Simulation summary

a two-atom system of uncharged In and Lu in free space (interaction energy as a fraction of the bare internuclear repulsion, lowest state identified) was studied in scalar-relativistic r2SCAN (remark: not checked against measurements), where its screening function χ at an internuclear separation of 0.9 Å equals 0.00734, its screening function χ at an internuclear separation of 1 Å equals 0.00511, its screening function χ at an internuclear separation of 1.1 Å equals 0.00363, its screening function χ at an internuclear separation of 1.2 Å equals 0.00261, its screening function χ at an internuclear separation of 1.3 Å equals 0.00189 and its screening function χ at an internuclear separation of 1.4 Å equals 0.00137.
cleavage of the BClBr–Cl bond in gas-phase BCl2Br was studied in ωB97M-V//ωB97X-D3(BJ) (remark: not checked against measurements), where its bond dissociation energy at 0 K equals 5.14 eV.
A C atom (in C8H21HfN2O2; bonded to 2 H, O and C; one of 2 alike) of the adsorbed product of the step O-Hf(NEtMe)3* + glycol → O-Hf(NEtMe)2(OCH2CH2OH)* + HNEtMe (earlier: Hf(NEtMe)4 binds at O-H and loses NEtMe as HNEtMe) on (101) face of alpha-cristobalite SiO2 carrying 4.9 hydroxyls per square nanometre as single silanols (0.61 nm⁻² coverage) was studied in HSE06 ΔSCF on r2SCAN+rVV10 geometries (remark: its lab check passed, but had no case like this; the product may have lower forms), where its C 1s core-electron binding energy (CEBE) from the adsorbate-free substrate's vacuum level on a scale anchored to one measured line equals 292.42 eV.
Ta-site W in amorphous Ru37Ta37N26 (site average) was studied in PBEsol on r2SCAN geometries (remark: not checked against measurements; a learned potential made the glass; only 2 sites gave a value), where its E_f of the substitutional defect relative to bulk W and bulk Ta equals 1.22 eV.
layered hexagonal (held flat) AlN with La on 16.7% of the cation sites (clamped to the wurtzite phase's (0001) plane at +2% biaxial strain, one quasi-random Al40La8N48 cell) was studied in PBEsol (remark: not checked against measurements), where its cell length a equals 3.316 Å and its c-axis length equals 4.791 Å.
Within RPBE//r2SCAN+rVV10, the reaction CH3* + H* → CH4(g) (recombinative desorption) at the two atoms of one dimer (In-CH3 and P-H) on InP (001) (2x4 mixed-dimer reconstruction, otherwise clean) (2.77 nm² surface cell) (remark: r2SCAN+rVV10 missed its lab check on barriers) is found to have an energy barrier of 1.57 eV and a reverse activation barrier measured from the adsorbed final state of 1.93 eV.
Within HSE06 (relaxed in HSE06), interstitial H in amorphous In-Ga-Zn oxide (In:Ga:Zn = 4:2:3) (mean over sites) (remark: a learned potential made the glass; not checked against measurements; only 10 of 24 sites gave a value; a larger cell would probably lower r2SCAN's barrier at most sites) is found to have a minimum barrier for a single hop converting M–H to hydroxyl, q = -1 of 1.17 eV.
the third transition state in the aqueous cleavage of the B-N bond of B(OH)2-NHB(NH2)2 (a cluster model of boron nitride) by OH⁻ (3 further explicit waters, etchant at 1 mol/L, associative path; at this point: B-N breaks) was studied in ωB97M-V/SMD//B3LYP-D4, where its Wiberg bond index (WBI) for the B-N bond to the departing group equals 0.29, its q_IAO(central B) equals 0.89 e and its charge of the departing N atom in the intrinsic atomic orbital basis equals -0.79 e.
gaseous RuCl2(CO) (name: carbonyldichlororuthenium) was studied in ωB97M-V//ωB97X-D3(BJ), where its Ru 4d contribution to the orbital occupied by the extra electron at the optimized anion geometry equals 80 %, its Ru 5s contribution to the orbital occupied by the extra electron at the optimized anion geometry equals 15 % and its root-mean-square orbital radius r_rms of the excess electron (relaxed anion) equals 1.3 Å.
Within PBE0-D3(BJ)/SMD//B3LYP-D4, the aqueous cleavage of the Si-N bond of SiH(NH2)2-NHSiH3 (a cluster model of hydrogen-rich nitride or polysilazane) by F⁻ (1 M etchant, 3 more waters treated explicitly, associative channel) (remark: this method missed its lab check) is found to have a ΔGRC relative to isolated reactants (T = 25 °C) of 21.5 kJ mol⁻¹, a G(TS1) − G(separated reactants) for Si–F formation at 25 °C of 53.9 kJ mol⁻¹, a Gibbs free energy of the first intermediate (adduct) relative to the separated reactants at 25 °C of 33.5 kJ mol⁻¹, a ΔG(separated reactants → TS2) at 25 °C (H transfer) of 59.5 kJ mol⁻¹, a Gibbs energy ΔG of the 2nd intermediate (addition complex) relative to the infinitely separated reactants at 25 °C of 62.7 kJ mol⁻¹ and a G_rel of the 3rd TS (Si-N bond-breaking step, T = 25 °C, zero at isolated reactants) of 71.8 kJ mol⁻¹.
Within r2SCAN, an O atom (bonded to 3 In and 1 Ga; to 2 In and 1 Ga without the defect; 2.49 Å from the defect) at interstitial H (charge -1; as H on metal; nearest metals Zn at 1.8 Å, In at 2.0 Å, In at 2.1 Å, Zn at 3.2 Å and In at 3.3 Å) in amorphous In-Ga-Zn-O (In:Ga:Zn = 10:1:1) (remark: not checked against measurements; a learned potential made the glass; usually not the lowest form at this charge; without the cell's charged background, about 0.2 eV higher per unit of positive charge; with the core hole its sign may differ) is found to have an initial-state O 1s core-level binding energy shift relative to the O average in the defect-free film of -0.39 eV and an O 1s binding energy shift in the initial-state approximation, relative to the same atom without the defect of -0.03 eV.
adsorbed Mo(C6H6)(CO)3 on Mo(110) with preadsorbed O at 11.4 atoms/nm² (surface cell area 1.75 nm²) was studied in RPBE//rev-vdW-DF2 (remark: the same calculation in rev-vdW-DF2 missed its lab check on clean surfaces; the layer rearranges into a higher form than its reference, and a lower one may exist; it may split as it lands; the layer has a lower arrangement that the search missed), where its adsorption energy penalty vs. the clean surface (positive = weaker binding) equals 3.92 eV.